Calculated properties

With r2SCAN+D4 with independent particles and HSE06's gap, where absorption reaches 1 per μm, we obtain for ThTeI2 [No. 12] (gap: HSE06, wavelength: 589, thickness: 500) (remark: by direct transitions alone, 0.68 eV above the indirect gap) a photon energy at α = 1 × 10⁴ cm⁻¹ of 2.26 eV. Calculations on CoMnO2 [No. 166] with r2SCAN+U yield an average volume per atom of 10 Å^3/atom. Calculations on Li3SbS4 [No. 215] with PBE yield a formation enthalpy of -0.8 eV atom⁻¹. With r²SCAN, we obtain for Mg4(CN2)3(N3)2 [R-3m] a calculated E_gap of 4.3 eV.